Simulation summary

CrMo3N4 [P-6m2, No. 187], (0001) biaxial strain, ε = +1.6% | PBEsol | theoretical bandgap energy 0.00 eV